Sc12Co5Al in Immm, No. 71 / r²SCAN / average volume per atom: 19.2 Å³/atom
ScMgZnAl in Pmmm / r²SCAN / N(EF): 0.34 per eV per atom
Y8NTe4S3 in R-3m, No. 166 / r²SCAN / optical reflectivity R at 450 nm: 27 % / optical reflectivity R at 550 nm: 37 % / optical reflectivity R at 633 nm: 43 % / optical reflectivity R at 650 nm: 43 %
Sc3CuAu2Zn3 in P-62m / r²SCAN / real part ε1 of the complex permittivity for 633 nm light: -7.4 / optical dielectric constant (imaginary part, 633 nm): 21
Cs4PtP2 in R-3m, No. 166 / r2SCAN+rVV10 / ab-plane hole mass: 4.7 m_e / effective mass of holes in the c direction: 2.8 m_e
Sc12Fe6In in Im-3, No. 204 / r²SCAN / electron count per formula unit in the interstitial region: 0.22
YSc2Mg in P4/mmm / r²SCAN / product of resistivity and electron mean free path along the least favourable axis: 51.7 ×10⁻¹⁶ Ω m²
Co3IrGa4 in I4/mmm, No. 139 / r²SCAN / first-neighbor distance r(Co–Ga): 2.48 Å / first-neighbor distance r(Ir–Ga): 2.56 Å